DFT results

Ag2HgSiSe4 (space group I-4)
functional: r2SCAN+rVV10
area fraction of {001} facets in the Wulff shape: 0.0 %

Nb3Si (space group I-4)
functional: DFT-r2SCAN
area fraction of {001} facets in the Wulff shape: 0.9 %

Cu2ZnGeTe4 (space group I-42m)
functional: r2SCAN+rVV10
area fraction of {001} facets in the Wulff shape: 9.6 %

MgBeSn2As4 (space group I-4)
functional: r2SCAN+rVV10
area fraction of {001} facets in the Wulff shape: 4.3 %

CeThSi (space group I4/mmm)
functional: r2SCAN+rVV10
area fraction of {001} facets in the Wulff shape: 21.7 %

ordered Hf0.75Ti0.25O2 (space group I-42m)
functional: r2SCAN+rVV10
area fraction of {001} facets in the Wulff shape: 8.8 %

KAg2AsO4 (space group I-42m)
functional: r2SCAN+rVV10
area fraction of {001} facets in the Wulff shape: 7.9 %

InTi3N2 (space group P63/mmc), face: (0 0 1)
functional: DFT-r2SCAN
area fraction of {001} facets in the Wulff shape: 15 %

RbIn4 (space group I4/mmm)
functional: r2SCAN+rVV10
area fraction of {001} facets in the Wulff shape: 7.3 %

HgSnAs2 (space group P-4m2)
functional: r2SCAN+rVV10
area fraction of {001} facets in the Wulff shape: 41.9 %

Zn2Ga (space group I4/mmm)
functional: r2SCAN+rVV10
area fraction of {001} facets in the Wulff shape: 0.0 %

Y2SiTe (space group I41/amd)
functional: DFT-r2SCAN
area fraction of {001} facets in the Wulff shape: 21.5 %

Lu4BiP3 (space group I4/mmm)
functional: r2SCAN+rVV10
area fraction of {001} facets in the Wulff shape: 30.6 %

rutile-type tantalum dioxide
functional: DFT-r2SCAN
area fraction of {001} facets in the Wulff shape: 0.0 %

V4Zn5 (space group I4/mmm)
functional: r2SCAN+rVV10
area fraction of {001} facets in the Wulff shape: 6.7 %

Hf3Al2 (space group P4/mbm)
functional: DFT-r2SCAN
area fraction of {001} facets in the Wulff shape: 1.9 %